tetragonal Mn14FeCo [No. 123], neutral manganese vacancy (V_Mn) (site 2 of 5), 32-atom cell by DFT-PBEsol (remark: doubtful: two programs disagree under PBEsol) -> density of states within about 0.4 eV of the Fermi level 1.296 states/eV per atom, spin polarisation near the Fermi level 2.33 %, net spin moment of the cell 4.832 μB, largest spin moment on one atom 1.681 μB
tetragonal TiFe2Co5 (100) [No. 139], 7.7 Å film by PET-OMat-S (machine-learned potential) -> surface energy 2.22 J/m²
cubic TiAuAl [No. 216] by hybrid DFT (HSE06) -> computed widest gap near the Fermi level 1.079 eV, computed gap between filled and empty levels 1.079 eV
cubic Ba2Sr6Au [No. 225] by r²SCAN+SOC -> formation energy -0.21 eV per atom
monoclinic La3Co2Ge4 [No. 12] by BEEF-vdW -> density of states within about 0.4 eV of the Fermi level 0.692 states/eV per atom
cubic Nb2Ru6B [No. 225] by BEEF-vdW -> density of states within about 0.2 eV of the Fermi level 0.705 states/eV per atom
tetragonal InGaAl2Sb4 [No. 111], neutral antimony interstitial (Sb_i), 32-atom cell, from the pure elements by DFT (r2SCAN) (remark: doubtful: the cell, or its vacuum, may be too small for this result) -> formation energy 0.91 eV
tetragonal CoAuSn4 [No. 123] by DFT (r2SCAN) -> formation energy 0.02 eV per atom
orthorhombic Li3AgO4 [No. 47] by DFT (r2SCAN) -> density 3.276 g/cm³, mean distance to the nearest neighbour 1.862 Å, lattice constant a 3.118 Å, lattice constant b 4.849 Å, lattice constant c 6.459 Å, mean distance from Li to its 4 nearest neighbours 2.027 Å
hexagonal MgCuP (11-20) [No. 186], 7.9 Å film by r²SCAN+rVV10 -> ionization energy 4.31 eV
monoclinic PbHfO3 (010) [No. 11], 10.3 Å film by DFT (r2SCAN) -> surface energy 0.84 J/m²
Sr2Au2PAs [P-6m2], (11-20) surface, 11.0 Å film by sX-LDA -> ionization energy 4.07 eV
cubic CrRuIrGa (110) [No. 216], 8.4 Å film by BEEF-vdW (remark: not the ground state) -> magnetic moment 0.52 μB per atom
delafossite YCuO2 [No. 166], lead on the yttrium site (Pb_Y), 1 in 7 by SevenNet-0 (machine-learned potential) -> substitution energy 6.47 eV
monoclinic IrPd3Ge2Si2 [No. 6], copper on the germanium site (Cu_Ge) (site 1 of 2), 1 in 8 by hybrid DFT (HSE06) -> density of states within about 0.4 eV of the Fermi level 0.202 states/eV per atom
orthorhombic Pd3In2As (100) [No. 36], 5.8 Å film by DFT-PBEsol (remark: doubtful: the cells may differ in a second way, such as a distortion that only some of them made, so their differences needn't come from the stated change) -> density of states within about 0.2 eV of the Fermi level 0.506 states/eV per atom